{"formula": "Mo₃Al", "sg": "Pm3̄n, no. 223", "case": "vacancy-mediated migration of osmium, replacing molybdenum, with a molybdenum-site vacancy as its partner", "xc": "r2SCAN", "q_Bader(Os) at the transition state [e]": -1.91, "magnetic moment of Os at the transition state [μ_B]": 0, "V_rel (saddle point) [Å3]": -2.0, "nearest osmium-molybdenum distance at the transition state [Å]": 2.49, "nearest osmium-aluminum distance at the transition state [Å]": 2.65}
{"formula": "Mo-on-Si substitution near the interface between an amorphous SiO₂ overlayer and a MoS₂ monolayer", "case": "layer: amorphous SiO₂, distance from interface 2: 3.1 Å, bonded atoms: 4 O", "xc": "HSE06+D3(BJ)", "remark": "one site in one model; includes a wider rearrangement of the stack; the defect moves or rebonds away from this site; not converged with the cell's size; this method missed its lab check", "Hubbard U of the defect level, U_eff, with q = 0 as the middle charge state [eV]": 2.49}
{"formula": "freestanding ZnO thin film with (0001) orientation and 6 cation layers derived from the wurtzite structure (P63mc)", "case": "2×2 supercell, 4 F⁻ adsorbed on the positive surface and as many H⁺ on the negative surface per 36 Å² cell", "xc": "PBEsol on r²SCAN+rVV10 geometries", "remark": "not checked against measurements; the relaxation didn't fully converge; unsure, as the film's gap is nearly or fully closed in r2SCAN+rVV10; without spin, though a triplet is lower in r2SCAN+rVV10; some molecules are loosely bound and turn easily; sensitive to the arrangement of H", "vacuum level offset ΔE_vac (positive polar face minus negative polar face) [eV]": 4.43}
{"formula": "single interstitial Y atom in a-Si₃N₄", "case": "q = +2, EF = Eg/2 above the VBM, average of the lowest-energy sites of all cells", "xc": "PBEsol on r²SCAN geometries", "remark": "not checked against measurements; a learned potential made the glass; the guest binds to a flaw of the glass in some cells; charge or spin leaves the guest in some cells; the glass settled further in some cells", "formation energy in the Y-rich limit (bulk Y reference) [eV]": -0.93}
{"formula": "F + SiH₃N(CH₃)₂ → HF + SiH₂N(CH₃)₂ (abstraction, gas phase)", "xc": "PW6B95-D3(BJ)//ωB97X-D3(BJ)", "enthalpy of reaction at 298 K [kJ/mol]": -194.3}
{"formula": "gas-phase reaction GaH2Me → GaHMe + H", "xc": "a collision-limit estimate on r²SCAN-D4//PBE0-D3(BJ)", "remark": "not checked against measurements", "upper bound on log10(k∞/s⁻¹) at 200 °C": -19.3, "upper bound on log10(k∞/s⁻¹) at 300 °C": -13.0, "upper bound on log10(k∞/s⁻¹) at 400 °C": -8.6}
{"formula": "gaseous InMe2(OAc)", "case": "name: (acetato)dimethylindium", "xc": "binary-encounter-Bethe (BEB) theory on G0W0 levels//ωB97X-D3(BJ)", "remark": "not checked against measurements", "total EI cross section (10 eV) [Å²]": 0.0257, "total EI cross section (12 eV) [Å²]": 0.595, "total EI cross section (15 eV) [Å²]": 2.15, "total EI cross section (20 eV) [Å²]": 6.09, "total EI cross section (30 eV) [Å²]": 11.9, "total EI cross section (50 eV) [Å²]": 17.2}
{"formula": "α-quartz GeO2", "sg": "P3121", "case": "N on O's site next to P on Ge's site, in its lowest form at each charge", "xc": "HSE06", "remark": "the pair may not be bound; not checked against measurements", "transition level ε(0/+) measured from the VBM [eV]": 2.01, "pressure coefficient of the (+1/0) transition level relative to the valence band maximum [meV/GPa]": 6, "d[EC − ε(+1/0)]/dP [meV/GPa]": 50}
{"formula": "GaN", "case": "hydrogen interstitial adjacent to a calcium-on-gallium substitution (Hᵢ–Ca_Ga), charge 0, atom: N with 1 H at 1.02 Å, 3 Ga at 2.00 to 2.01 Å and 1 Ca at 2.28 Å, 1.0 Å from the defect", "xc": "r²SCAN ΔSCF", "remark": "such values missed their lab check", "EB(N 1s) − EB(N 1s, perfect crystal) [eV]": 0.94, "initial-state component of the nitrogen 1s XPS chemical shift, referenced to the defect-free host [eV]": 0.55, "final-state term of the N 1s CLS (referenced to the defect-free bulk) [eV]": 0.39}
{"formula": "OC(O)CHCO adsorbed on Rh(100)", "xc": "rev-vdW-DF2", "shortest O–Rh bond length between adsorbate and surface [Å]": 2.08, "shortest C–Rh bond length between adsorbate and surface [Å]": 2.01, "longest intra-adsorbate O-C bond length [Å]": 1.35, "maximum C-C bond length within the adsorbate [Å]": 1.46, "C–H bond distance in the adsorbate [Å]": 1.09}
{"formula": "amorphous In-Ga-Zn oxide (In:Ga:Zn = 1:1:2)", "case": "Ga atom (neighbours O at 1.91, 1.92, 1.96 and 1.98 Å; H at 1.66 Å; nearest metal Zn at 2.84 Å; 1.66 Å from the defect) at interstitial H (charge -1; as H on metal; nearest metals Ga at 1.7 Å, Zn at 1.8 Å, Zn at 2.3 Å, Ga at 2.4 Å and Ga at 3.5 Å)", "xc": "HSE06 ΔSCF on r²SCAN geometries", "remark": "not checked against measurements; a learned potential made the glass; usually not the lowest form at this charge; without the cell's charged background, about 0.2 eV higher per unit of positive charge", "ΔEB(Ga 2p) with respect to the pristine-film Ga average [eV]": -0.22}
{"formula": "TiB2", "sg": "P6/mmm", "case": "interstitial N, another low site, N next to 2 B, 1.10 Å from the nearest ideal B site", "xc": "r2SCAN", "partial charge on nitrogen from Bader analysis [e]": -2.10, "N Bader volume [Å3]": 9.1}
{"formula": "Os", "sg": "P63/mmc", "case": "free-standing 0.65 nm thick (0001) film, 3 atomic layers, with 7.7 Cl atoms/nm² adsorbed in an ordered layer on the top face", "xc": "PBEsol + non-self-consistent spin-orbit coupling on rescaled r²SCAN geometries", "N(EF) per atom of the conductor [states/(eV atom)]": 0.657}
{"formula": "TS3 of F⁻ attack on the Si-O bond of the SiF₃-OSiH₃ cluster model of SiO₂ in aqueous solution", "case": "2 further explicit waters, etchant at 1 mol/L, associative path; at this point: 2 H transfers", "xc": "ωB97M-V/SMD//B3LYP-D4", "Si-O WBO (bond to leaving group)": 0.44, "IAO charge on the central Si atom [e]": 1.96, "intrinsic atomic orbital (IAO) charge of the departing oxygen [e]": -0.95}
{"formula": "amorphous In-Ga-Zn oxide (In:Ga:Zn = 3:2:1)", "case": "nearest metal to an H on metal at interstitial H (charge -1)", "xc": "LAK on r²SCAN geometries", "remark": "such values missed their lab check; a learned potential made the glass; some sites include a lasting rearrangement of the glass; most sites probably have a lower form", "⁶⁷Zn nuclear quadrupole coupling constant C_Q (mean absolute value, 7 sites with Zn in that position) [MHz]": 15.7, "lowest absolute value of C_Q(⁶⁷Zn) across 7 Zn-occupied sites [MHz]": 6.2, "maximum magnitude of the ⁶⁷Zn quadrupolar coupling constant C_Q over 7 sites where that atom is Zn [MHz]": 25.8, "⁶⁷Zn NQCC (C_Q) magnitude scatter (1σ, N = 7 Zn sites) [MHz]": 7.8, "mean absolute ⁷¹Ga NQCC (C_Q) across 9 sites where that atom is Ga [MHz]": 21.2, "minimum absolute ⁷¹Ga quadrupolar coupling constant C_Q among 9 sites where that atom is Ga [MHz]": 11.9}
{"formula": "the reaction H2O* + I* → HI* + OH* on Co/Si-terminated CoSi2(110)", "xc": "r²SCAN+rVV10//rev-vdW-DF2", "remark": "not checked against measurements", "ΔrE for separately adsorbed species [eV]": 0.64}